First-principles data

At the HSE06 on r²SCAN+rVV10 geometries level, a free-standing (111) film of 3 cation layers cut from polar orthorhombic (Pca21) Hf0.5Zr0.5O2 (polar axis c, Hf and Zr in alternate planes, with 4 H2O taken up on each face and 1 × (H⁺ taken off on the positive face and H⁺ added on the negative face) per 45 Å² cell) (remark: not checked against measurements) shows an E − E_ref (ref.: bulk monoclinic P21/c with isolated H2O at 0 K) of -31.2 meV per cation.